Simulation summary

At the scalar-relativistic r²SCAN level, an isolated pair of neutral Na atoms (lowest electronic state found, spin-unrestricted) shows a net number of unpaired spins at a separation of 1.5 Å of 0.00, a net number of unpaired spins at a separation of 1.6 Å of 0.00, a net number of unpaired spins at a separation of 1.8 Å of 0.00, a net number of unpaired spins at a separation of 2 Å of 0.00, a net number of unpaired spins at a separation of 2.2 Å of 0.00 and a net number of unpaired spins at a separation of 2.4 Å of 0.00.